First-principles data

| formula | space group | system | functional | result | measured |
|---|---|---|---|---|---|
| CoRhZrTe6 | P3m1, no. 156 | - | r2SCAN+rVV10 | density 7.36 g/cm³; energy relative to competing phases 45 meV per atom; cohesive energy (E_coh) 4.07 eV atom⁻¹; DOS(EF) 0.49 per eV per atom | - |
| Fe3Zn3As4 | Pmmn, no. 59 | - | r2SCAN+rVV10 | density 5.95 g/cm³; energy relative to competing phases 86 meV per atom; cohesive energy (E_coh) 3.28 eV atom⁻¹ | - |
| Bi2Sb2Se3 | R-3m, no. 166 | - | optB86b-vdW | density 7.21 g/cm³; energy relative to competing phases 4 meV per atom; DOS(EF) 0.03 per eV per atom | - |
| α-chromium tetrafluoride | - | - | r2SCAN+U+rVV10 | density 3.57 g/cm³; energy relative to competing phases 10 meV per atom | CrF4 (amorphous): density 2.89 g/cm³ |
| BiAl2O5 | Pmc21 | - | r2SCAN+rVV10 | density 6.73 g/cm³; energy relative to competing phases 66 meV per atom; cohesive energy (E_coh) 5.52 eV atom⁻¹; DOS(EF) 0.20 per eV per atom | - |
| CaAl5P3 | P21/m | - | r2SCAN | density 2.47 g/cm³; energy relative to competing phases 66 meV per atom; cohesive energy (E_coh) 3.96 eV atom⁻¹; DOS(EF) 0.16 per eV per atom | - |
| MgSc2O4 | Fd-3m, no. 227 | without spin polarization | r2SCAN | density 3.54 g/cm³; cohesive energy (E_coh) 6.58 eV atom⁻¹ | - |
| LiTa12O12 | Pmm2, no. 25 | - | r2SCAN | density 13.07 g/cm³; energy relative to competing phases 222 meV per atom; cohesive energy (E_coh) 7.20 eV atom⁻¹; DOS(EF) 0.36 per eV per atom | - |
| HfNbO4 | I41md | - | r2SCAN | density 7.54 g/cm³; cohesive energy (E_coh) 7.24 eV atom⁻¹ | - |
| Ga3TiO6 | R-3m, no. 166 | - | r2SCAN+U | density 5.14 g/cm³; energy relative to competing phases 210 meV per atom; DOS(EF) 0.17 per eV per atom | - |
| MnGeO2(BO3) | P21/c, no. 14 | - | r2SCAN+U | density 4.97 g/cm³; energy relative to competing phases 22 meV per atom | - |
| KU2O6 | P4mm, no. 99 | - | r2SCAN+U | density 6.69 g/cm³ | - |
| AlSi6 | Pmma, no. 51 | - | r2SCAN | density 2.33 g/cm³; energy relative to competing phases 29 meV per atom; cohesive energy (E_coh) 4.49 eV atom⁻¹; DOS(EF) 0.07 per eV per atom | - |
| CoSnO4 | P2/m | - | r2SCAN+U+rVV10 | density 6.07 g/cm³; energy relative to competing phases 105 meV per atom | - |
| Zr3Nb4N8 | R3m | - | r2SCAN | density 7.11 g/cm³; cohesive energy (E_coh) 6.92 eV atom⁻¹; DOS(EF) 0.006 per eV per atom | - |
| Ti2ReIr | P4/mmm, no. 123 | - | r2SCAN | density 13.23 g/cm³; energy relative to competing phases 23 meV per atom; cohesive energy (E_coh) 6.83 eV atom⁻¹; DOS(EF) 0.20 per eV per atom | - |
| Cu3WSe5 | P63/mmc, no. 194 | - | r2SCAN+rVV10 | density 6.08 g/cm³; energy relative to competing phases 284 meV per atom; cohesive energy (E_coh) 3.86 eV atom⁻¹; DOS(EF) 0.46 per eV per atom | - |
| ZnGaAsPo | P63mc, no. 186 | - | r2SCAN | density 6.46 g/cm³; energy relative to competing phases 88 meV per atom; cohesive energy (E_coh) 2.64 eV atom⁻¹; DOS(EF) 0.02 per eV per atom | - |
| ZnGeO2 | P212121, no. 19 | - | r2SCAN | density 4.93 g/cm³; energy relative to competing phases 41 meV per atom; cohesive energy (E_coh) 4.25 eV atom⁻¹ | - |
| NaReSiO6 | C2/c, no. 15 | - | r2SCAN | density 4.19 g/cm³; energy relative to competing phases 40 meV per atom; cohesive energy (E_coh) 5.66 eV atom⁻¹ | - |
| thallium metavanadate (TlVO3) | Pm-3m, no. 221 | - | r2SCAN | density 8.81 g/cm³; energy relative to competing phases 300 meV per atom; cohesive energy (E_coh) 4.86 eV atom⁻¹; DOS(EF) 0.31 per eV per atom | TlVO3 (Pbcm): density 6.09 g/cm³ (290 K) |
| In2NbO3 | P21, no. 4 | - | r2SCAN | density 6.24 g/cm³; energy relative to competing phases 44 meV per atom; cohesive energy (E_coh) 5.21 eV atom⁻¹; DOS(EF) 0.19 per eV per atom | - |
| AuNbSbTe4 | Pnma, no. 62 | - | r2SCAN+rVV10 | density 7.64 g/cm³; energy relative to competing phases 40 meV per atom; cohesive energy (E_coh) 3.61 eV atom⁻¹; DOS(EF) 0.23 per eV per atom | - |
| Cu2Mo2Te5 | P3 | - | r2SCAN+rVV10 | density 7.45 g/cm³; energy relative to competing phases 40 meV per atom; cohesive energy (E_coh) 3.83 eV atom⁻¹; DOS(EF) 0.13 per eV per atom | - |
| Ir2O3F | C2/m, no. 12 | - | r2SCAN | density 11.03 g/cm³; energy relative to competing phases 53 meV per atom; cohesive energy (E_coh) 4.94 eV atom⁻¹; DOS(EF) 0.46 per eV per atom | - |
| CrAu7Bi | P2/m | - | r2SCAN | density 15.86 g/cm³; energy relative to competing phases 17 meV per atom; cohesive energy (E_coh) 3.33 eV atom⁻¹; DOS(EF) 0.31 per eV per atom | - |
| Al2WO6 | Pbcn, no. 60 | - | r2SCAN | density 6.50 g/cm³; energy relative to competing phases 20 meV per atom; cohesive energy (E_coh) 6.41 eV atom⁻¹ | - |
| K4Ag3NiTe4 | P-42m, no. 111 | - | r2SCAN | density 4.90 g/cm³; energy relative to competing phases 104 meV per atom; cohesive energy (E_coh) 2.79 eV atom⁻¹ | - |
| HfWO4 | P21/c, no. 14 | - | r2SCAN | density 9.98 g/cm³; energy relative to competing phases 29 meV per atom; cohesive energy (E_coh) 7.21 eV atom⁻¹; DOS(EF) 0.07 per eV per atom | - |
| Mn5Pd4Sn3 | I4/mmm | - | r2SCAN | density 8.94 g/cm³; energy relative to competing phases 14 meV per atom; cohesive energy (E_coh) 3.90 eV atom⁻¹; DOS(EF) 0.42 per eV per atom | - |
| CaAuGaO4 | P21/c | - | r2SCAN | density 6.96 g/cm³; energy relative to competing phases 41 meV per atom; cohesive energy (E_coh) 4.62 eV atom⁻¹ | - |
| Ag2NbO3 | P21/c | - | r2SCAN | density 6.96 g/cm³; energy relative to competing phases 9 meV per atom; cohesive energy (E_coh) 5.19 eV atom⁻¹; DOS(EF) 0.08 per eV per atom | - |